PBE0 predicts that C9H7As3 (P-1) has a computed electronic band gap of 1.8 eV.